## As-doped Ir(111) (one substitutional dopant, site 4.4 Å below the surface)
BEEF-vdW on rescaled rev-vdW-DF2 geometries results
remark: the same calculation in rev-vdW-DF2 missed its lab check on pure metals
E$_{subst}$ for As replacing Ir, with μ(As) = E(AsH$_3$, gas) − (3/2)E(H$_2$, gas) and μ(Ir) = E(solid Ir) per atom: 0.78 eV

## PbCl$_3$⁻ (aq), trigonal pyramidal, S = 0
B3LYP-D4/C-PCM with no outer waters results
Pb–Cl bond length: 2.699 Å

## the gas-phase reaction Ir(thd)(CO)2 → Ir(thd)(CO) + CO, thd: 2,2,6,6-tetramethyl-3,5-heptanedionato
a collision-limit estimate on ωB97M(2)//PBE0-D3(BJ) results
remark: not checked against measurements
log10 k$_∞$ (s⁻¹), upper bound, 200 °C: -13.7
log10 k$_∞$ (s⁻¹), upper bound, 300 °C: -8.1
log10 k$_∞$ (s⁻¹), upper bound, 400 °C: -4.1

## He–N pair (neutral atoms, isolated), head-on approach along the lowest potential curve found, at the stated c.m. energy
scalar-relativistic MP2 results
remark: not checked against measurements
r$_{min}$ at 1000 eV: 0.1141 Å
r$_{min}$ at 3000 eV: 0.0506 Å

## gas-phase reaction WCl2 → WCl + Cl
PBE0-D3(BJ) results
remark: a ground state's spin is unsure
BDE at 298 K: 435.4 kJ/mol
entropy of reaction at 298 K and 1 bar: 112 J/(mol K)

## low-density a-InGaZnO$_4$ model with ρ = 4.75 g·cm⁻³, In atom (bonded to 4 O; to 5 O without the defect; 2.86 Å from the defect) at an O vacancy (charge +2; the missing O was bonded to 2 In and 1 Zn; nearest metals Zn at 2.4 Å, Zn at 2.8 Å, In at 2.9 Å, Ga at 3.9 Å and Zn at 4.0 Å)
DFT-r2SCAN results
remark: not checked against measurements; a learned potential made the glass; includes a lasting rearrangement of the glass; without the cell's charged background, about 0.2 eV higher per unit of positive charge; with the core hole its sign may differ
initial-state In 1s binding energy relative to the average for indium in the defect-free film: 0.16 eV
change in the atom's initial-state In 1s binding energy on introducing the defect: 0.06 eV

## alpha-quartz SiO$_2$, Ga-on-Si substitution adjacent to H at an interstitial site, charge +1, spin 1/2, about C1 symmetry, nucleus: O with 2 Si at 1.58 to 1.64 Å, 2.56 Å from the atom with the most spin
r²SCAN on HSE06 geometries results
remark: HSE06, which gave the structure, may spread the hole too far
¹⁷O nuclear quadrupole coupling e²Qq/h: -4.72 MHz
site spin magnetisation (Voronoi-cell integration): 0.068 electrons

## loss of H⁺ from [TaCl$_2$(OH)$_4$]⁻ to give [TaOCl$_2$(OH)$_3$]²⁻ in aqueous solution
ωB97M-V/SMD//B3LYP-D4 with 12 explicit outer waters plus a DLPNO-CCSD(T) correction found without them results
remark: the same calculation in ωB97M-V/SMD missed its lab check; the method's mean absolute error on like measurements is 1.9 log units
pK_a at 25 °C: -0.2